{"formula": "Na2MgZr2Se6", "sg": "C2/m", "xc": "r2SCAN+rVV10", "calculated bandgap [eV]": 1.29}
{"formula": "Cs2CaCrBr6", "sg": "C2/m, #12", "xc": "HSE06", "calculated bandgap [eV]": 2.89}
{"formula": "Eu(NH3)2Br2", "sg": "C2/m, #12", "xc": "HSE06", "calculated bandgap [eV]": 2.79}
{"formula": "Cs2Rb3InBr6", "sg": "C2/m, #12", "xc": "r2SCAN+rVV10", "calculated bandgap [eV]": 3.54}
{"formula": "Ba2(TeO2)(TeO3)", "sg": "Pm, #6", "xc": "HSE06", "calculated bandgap [eV]": 1.48}
{"formula": "RbSnF5", "sg": "C2/c", "xc": "HSE06", "calculated bandgap [eV]": 7.24}
{"formula": "KBS4O14", "sg": "Cc, #9", "xc": "HSE06", "calculated bandgap [eV]": 7.86}
{"formula": "C22H14O3", "sg": "Cc", "xc": "r2SCAN+rVV10", "calculated bandgap [eV]": 2.48}
{"formula": "Ag2ZnI4", "sg": "I-42m", "xc": "HSE06", "calculated bandgap [eV]": 3.18}
{"formula": "RbTlPbF6", "sg": "P312", "xc": "HSE06", "calculated bandgap [eV]": 4.65}
{"formula": "CsAu3S2", "sg": "P-3m1", "xc": "HSE06", "calculated bandgap [eV]": 2.62}
{"formula": "VIrSi", "sg": "Pnma, #62", "xc": "r2SCAN", "calculated bandgap [eV]": 0.00}
{"formula": "YVO4", "sg": "I41/amd", "xc": "HSE06", "calculated bandgap [eV]": 4.49, "experimental value": "band gap 3.7 eV (phosphor host, Eu activated)"}
{"formula": "Gd2NF3", "sg": "C2/m, #12", "xc": "r2SCAN", "calculated bandgap [eV]": 3.06}
{"formula": "Yb2PdWO6", "sg": "C2/m, #12", "xc": "r2SCAN+U", "calculated bandgap [eV]": 0.00}
{"formula": "Ba2MnNbO6", "sg": "Pnma", "xc": "HSE06", "calculated bandgap [eV]": 2.74}
{"formula": "Li2C5O5·2H2O", "sg": "C2/c", "xc": "HSE06", "calculated bandgap [eV]": 2.43}
{"formula": "C26H39Cl2N2O4Y", "sg": "C2, #5", "xc": "HSE06", "calculated bandgap [eV]": 4.05}
{"formula": "SrNiAl4Si2", "sg": "P4/mmm, #123", "xc": "r2SCAN", "calculated bandgap [eV]": 0.00}
{"formula": "FeNiPtCu", "sg": "I-4m2, #119", "xc": "r2SCAN", "calculated bandgap [eV]": 0.00}
{"formula": "NiPd6Au2", "sg": "C2/m, #12", "xc": "HSE06", "calculated bandgap [eV]": 0.00}
{"formula": "YbCmSe3", "sg": "Cmcm", "xc": "r2SCAN+rVV10", "calculated bandgap [eV]": 0.00}
{"formula": "Mg4V2O9", "sg": "P-3c1, #165", "xc": "HSE06", "calculated bandgap [eV]": 3.51}
{"formula": "Tl2PmYSe4", "sg": "P2/m, #10", "xc": "r2SCAN+rVV10", "remark": "4f levels left out", "calculated bandgap [eV]": 1.34}
{"formula": "delta′-SrSiO3", "xc": "GW (G0W0 from r2SCAN)", "calculated bandgap [eV]": 7.85}
{"formula": "Li2BaMg2Si2", "sg": "R-3m, #166", "xc": "HSE06", "calculated bandgap [eV]": 0.00}
{"formula": "CaIr4Si2", "sg": "P42/mnm", "xc": "r2SCAN", "calculated bandgap [eV]": 0.00}
{"formula": "C19H15NO3S", "sg": "P-1, #2", "xc": "HSE06", "calculated bandgap [eV]": 2.43}
{"formula": "K2Pb2S3", "sg": "I2_13, #199", "xc": "HSE06", "calculated bandgap [eV]": 2.23}
{"formula": "C19H14Au2Cl2NP", "sg": "P-1, #2", "xc": "r2SCAN+rVV10", "calculated bandgap [eV]": 3.14}
{"formula": "LuBiO4", "sg": "C2/c, #15", "xc": "HSE06", "calculated bandgap [eV]": 2.03}
{"formula": "AuSbSe2", "sg": "R-3m, #166", "xc": "HSE06", "calculated bandgap [eV]": 0.87}